Simulation summary

At the detailed balance with unit sticking on r2SCAN+rVV10//rev-vdW-DF2 level, single-atom Zn adsorbate on the Mo(110) facet (remark: the same calculation in rev-vdW-DF2 missed its lab check on binding energies) shows a common logarithm of the desorption rate coefficient k_des in s⁻¹ at 200 °C of -6.1, a common logarithm of the desorption rate coefficient k_des in s⁻¹ at 300 °C of -2.6 and a common logarithm of the desorption rate coefficient k_des in s⁻¹ at 400 °C of -0.2.